DFT results

TaSn3S8 (No. 164), V_Sn (q = 0) center (site 2 of 2), 36-atom cell, from the pure elements | PET-OMAD-S (machine-learned potential) (remark: doubtful: it includes the strain energy of another functional's geometry) | formation energy: 6.34 eV
La2Mn3ZnGe4 (P-4m2), neutral La vacancy, 30-atom cell, from the pure elements | DFT-LDA (remark: doubtful: it includes the strain energy of another functional's geometry) | formation energy: 4.18 eV